Simulation summary

Q: What does hybrid DFT (HSE06) give for a neutral Ti vacancy (V_Ti) (site 2 of 3) in titanium oxide Ti₅O in C2/c (36-atom cell, Ti-rich growth conditions) (remark: doubtful: it includes the strain energy of another functional's geometry)?
A: The formation energy is 2.9 eV.

Q: What does DFT (r2SCAN) give for a neutral Ga-on-Mn antisite defect (Ga_Mn) in Mn-Co-Ga compound MnCo₄Ga₃ in Pmmm (32-atom simulation cell, with respect to the elemental phases) (remark: doubtful)?
A: The formation energy is 0.1 eV.